Calculated properties

r2SCAN gives GaAl4P5 (Imm2) (+0.5% uniaxial strain along [010]) a lattice parameter a of 3.871 Å, a b of 19.45 Å, a unit-cell edge length c of 5.459 Å, a theoretical density of 2.686 g cm⁻³, an average nearest-neighbor distance of 2.370 Å and a shortest bond length from Ga to its first coordination sphere of 2.370 Å.